First-principles data

Compound, Symmetry, System, Method, on-site IFC of Re (isotropic) [eV/Å²]
3C-SiC, F-43m, "Re on Si's site, charge +1, 2 unpaired electrons", r²SCAN, 28.9